First-principles data

Within PBE0-D3(BJ) on r2SCAN+rVV10 geometries, one Xe atom in TiSi2O6 in the amorphous state (at one cell's bottleneck, in a ring of 4 Ti, 4 Si and 8 O atoms, centred 1.49 Å from the nearest atom of the undisturbed glass, closest contact Xe to O 2.76 Å) (remark: not checked against measurements; a learned potential made the glass; bonds of the glass change; counted from a lower form of the glass) is found to have a diffusion barrier (highest point on the lowest-barrier path through the glass, relative to the lowest-energy site) of 2.44 eV.